compound; space group; case; functional; remark; density of states within about 0.4 eV of the Fermi energy [states/eV per atom]
TiNbRu4Al2; R-3m; point defect Mo_Nb, 1 in 4; PW91; doubtful; 0.386
Pt5SSe7Te2; Cm; -; optB88-vdW; -; 0.277
Ti3S5Se; -; neutral point defect V_Ti (next to 5 S and 1 Se) in a sheet, 27-atom cell; RPBE; doubtful: the average over energy may be far from the value at the Fermi level itself, and can even change the other way; 0.063
HfZr2N3; P-3m1; -; GGA-PBE; -; 0.310
Ta2Pt2S5ClSe2; Cm; close pair; PBE+D3(BJ); doubtful: the cells may differ in a second way, such as a distortion that only some of them made, so their differences needn't come from the stated change; 0.379
VMoN2; P63/mmc; -; GGA-PBE; -; 0.306
In2Bi; P63/mmc; neutral point defect Bi_In (14-fold site), 36-atom cell; DFT-LDA; -; 0.467
Cs4Au7Sn2; R-3m; In substituting for Au (6-fold site), 1 in 14; GGA-PBEsol; -; 0.330